Zr4Mo4Si3Ge (Pm) | DFT (PBEsol) | density of electronic states g(E) within roughly 0.4 eV on either side of the Fermi level: 0.475 states/eV per atom | G_VRH: 103.4 GPa | Hill-averaged Young's modulus: 262.3 GPa | frequency of the highest optical mode at Γ in the computed cell: 403.3 cm^-1 | energy relative to the composition-weighted average of ZrMoSi and ZrMoGe in their Pnma forms: -0.644 meV/atom | polycrystalline Poisson's ratio ν (Hill average): 0.269
Ag₇Cu (P-1) | HSE06 hybrid DFT (remark: doubtful: the k-mesh, or the interpolation on it, may be too coarse) | density of electronic states g(E) within roughly 0.4 eV on either side of the Fermi level: 0.208 states/eV per atom
UCo₂Ge₂ (I4/mmm) | DFT-LDA | density of electronic states g(E) within roughly 0.4 eV on either side of the Fermi level: 1.826 states/eV per atom | spin polarization ratio near the Fermi energy: 52.64 % | highest spin magnetic moment among all atomic sites: 1.441 Bohr magnetons
Sc₅Si₃ (P6₃/mcm), substitutional As on the Sc site (8-fold site), substituted fraction x = 1/20 | DFT (PBEsol) | density of electronic states g(E) within roughly 0.4 eV on either side of the Fermi level: 0.708 states/eV per atom
Co9Se8 (I4/mmm), neutral Se vacancy (4-fold site), 34-atom cell | DFT (PBEsol) | density of electronic states g(E) within roughly 0.4 eV on either side of the Fermi level: 0.755 states/eV per atom | spin polarization ratio near the Fermi energy: -16.03 % | total magnetization of the cell: 4.661 Bohr magnetons | highest spin magnetic moment among all atomic sites: 1.399 Bohr magnetons
LaIrSn (P31m), Zn substituting for Sn, 1 in 9 | r2SCAN meta-GGA | density of electronic states g(E) within roughly 0.4 eV on either side of the Fermi level: 0.579 states/eV per atom
MgRh₂Pt (P4/mmm), substitutional Pd on the Rh site, substituted fraction x = 1/16 | r²SCAN+SOC | density of electronic states g(E) within roughly 0.4 eV on either side of the Fermi level: 0.774 states/eV per atom
Pt₂Ag₃ (P2/m), neutral vacancy on the Pt sublattice (next to 10 Ag and 2 Pt), supercell size: 40 atoms | r²SCAN+SOC | density of electronic states g(E) within roughly 0.4 eV on either side of the Fermi level: 0.465 states/eV per atom
WV2MoSe8 (Cm) | v2-sregTM | density of electronic states g(E) within roughly 0.4 eV on either side of the Fermi level: 0.417 states/eV per atom
ScCu₅Ga₆Si (Cm), close dopant pair | DFT (PBEsol) | density of electronic states g(E) within roughly 0.4 eV on either side of the Fermi level: 0.274 states/eV per atom
La2Zn4Al3Si (P-4m2), neutral Si vacancy, 40-atom cell | r2SCAN meta-GGA | density of electronic states g(E) within roughly 0.4 eV on either side of the Fermi level: 0.301 states/eV per atom
TiRh₆Al₅ (Cmmm), neutral vacancy on the Al sublattice (site 1 of 3), supercell size: 36 atoms | rev-vdW-DF2 | density of electronic states g(E) within roughly 0.4 eV on either side of the Fermi level: 0.328 states/eV per atom
Mg₂Sn₅ (P4/mbm), substitutional Pb on the Sn site (site 1 of 2), x_Pb = 10% | HSE12 (remark: doubtful) | density of electronic states g(E) within roughly 0.4 eV on either side of the Fermi level: 0.372 states/eV per atom
Sc4PdGa3 (Pmm2), neutral Pd vacancy, 32-atom cell | DFT-LDA | density of electronic states g(E) within roughly 0.4 eV on either side of the Fermi level: 0.899 states/eV per atom
La2Au3GaAl4 (P-4m2), Sn substituting for Al (site 2 of 3), 12.5% Sn | mBEEF | density of electronic states g(E) within roughly 0.4 eV on either side of the Fermi level: 0.408 states/eV per atom
Ti₃IrO (I4/mcm), neutral vacancy on the O sublattice, supercell size: 30 atoms | r²SCAN+D3(BJ)-ATM | density of electronic states g(E) within roughly 0.4 eV on either side of the Fermi level: 0.741 states/eV per atom
CaPdBi (Pnma) | HSE06 hybrid DFT | density of electronic states g(E) within roughly 0.4 eV on either side of the Fermi level: 0.385 states/eV per atom
TiMo2S6 (Cm), Bi substituting for Mo (site 2 of 2), 1 in 6 | TM | density of electronic states g(E) within roughly 0.4 eV on either side of the Fermi level: 0.379 states/eV per atom
Y₃AgGa₁₂ (P4/mmm) | DFT-LDA | density of electronic states g(E) within roughly 0.4 eV on either side of the Fermi level: 0.343 states/eV per atom
Sn₄Ge₅Si₇ (Cm) | vdW-DF3-opt1 | density of electronic states g(E) within roughly 0.4 eV on either side of the Fermi level: 0.074 states/eV per atom
LaPtGeSi (P2₁/m), substitutional Pb on the Ge site, substituted fraction x = 1/8 | HSE06 hybrid DFT | density of electronic states g(E) within roughly 0.4 eV on either side of the Fermi level: 0.298 states/eV per atom
Y₈CuSe₇ (I4/mmm) | r²SCAN+SOC | density of electronic states g(E) within roughly 0.4 eV on either side of the Fermi level: 0.427 states/eV per atom
Ca₄Al₃Si (Pmm2), neutral vacancy on the Ca sublattice (next to 5 Al and 2 Si), supercell size: 32 atoms | DFT (PBEsol) | density of electronic states g(E) within roughly 0.4 eV on either side of the Fermi level: 0.605 states/eV per atom
Sr3TiFe2O9 (P-3m1), neutral Sr vacancy (site 1 of 2), 45-atom cell | HSE06 hybrid DFT | density of electronic states g(E) within roughly 0.4 eV on either side of the Fermi level: 0.106 states/eV per atom | spin polarization ratio near the Fermi energy: 47.11 % | total magnetization of the cell: 22 Bohr magnetons | highest spin magnetic moment among all atomic sites: 3.434 Bohr magnetons